First-principles data

## K [Im-3m], (211) surface
r2SCAN results
remark: perhaps lowered by a distortion
surface energy: 0.1 J/m2
experimental value: K (Im-3m): mean surface energy = 0.12 J/m²